DFT results

- amorphous phase of Y2Si2O7, reaction Y-O + NH3 → Y-NH2 + H-O of one molecule with one Y-O bond, product configuration, at one 2.39 Å Y–O bond chosen for a low transition state, attacked Y bonded to 8 O, leaving O bonded to 1 Si and 2 Y at 92° and 112° to it: r2SCAN+rVV10 (remark: a learned potential made the glass; other bonds change too) distance from the attacked Y to the leaving O 3.18 Å, distance from the attacked Y to the molecule's N 2.33 Å, distance from the molecule's N to the transferred H 2.00 Å, distance from the leaving O to the transferred H 0.98 Å
- amorphous phase of Y2O3, reaction Y-O + H2 → Y-H + H-O of one molecule with one Y-O bond, at one 2.28 Å bond picked for a low product, with the attacked Y bonded to 6 O, and the leaving O to 4 Y at angles of 89°, 100° and 134° to the bond, in the product: r2SCAN+rVV10 (remark: a learned potential made the glass; other bonds change too; the attacked bond doesn't fully break) distance from the attacked Y to the leaving O 2.39 Å, distance from the attacked Y to the molecule's attacking H 2.41 Å, distance from the molecule's attacking H to the transferred H 2.61 Å, distance from the leaving O to the transferred H 0.99 Å